Computed values

Crystal & Space group & System & Method & Remark & Surface energy [J/m2] & lab value \\
\hline
strontium hafnium zirconium oxide Sr$_{2}$HfZrO$_{6}$ & I4/m, no. 87 & (100) surface, 8.6 Å film & optB88-vdW & doubtful: it includes the strain energy of another functional's geometry & 1.50 & - \\
beta-zirconium monosilicide & Cmcm, no. 63 & (001) surface, 17.0 Å film & PBE & - & 1.77 & - \\
Tl$_{2}$VCS & P$\bar{6}$m2, no. 187 & (11$\bar{2}$0) surface, 5.1 Å film & PET-OMat-S (machine-learned potential) & - & 0.44 & - \\
Hf$_{3}$C$_{2}$N & I4/mmm, no. 139 & (001) surface, 6.9 Å film & WC & doubtful: it includes the strain energy of another functional's geometry & 2.05 & - \\
ordered CoGe$_{0.5}$Si$_{0.5}$ & P2$_{1}$, no. 4 & (100) surface, 8.9 Å film & PBE & doubtful: it includes the strain energy of another functional's geometry & 1.38 & - \\
wolfram (W) & Im$\bar{3}$m, no. 229 & (111) surface, 10.1 Å film & spline MEAM (force field) & - & 3.81 & W (Im-3m): mean surface energy 2.8 J/m² (crystal-vapor) \\
B4 magnesium monoxide & - & (11$\bar{2}$0) surface, 13.2 Å film & rigid-ion Morse (force field) & - & 1.28 & MgO (Fm-3m): mean surface energy 1.04 J/m² (powder, smoke particles, heat of solution) \\
alpha-stannous sulfide & Pnma, no. 62 & (110) surface, 9.5 Å film & MACE-MPA-0 (machine-learned potential) & - & 0.36 & - \\